{"compound": "KCdFBrCl", "space_group": "Pm", "system": "ordered, space group Pm, 43% unlike pairs", "method": "PET-MAD-S 1.6 (machine-learned potential)", "energy per atom referenced to the Pm-ordered phase with 57% unlike pairs [meV/atom]": 1.894}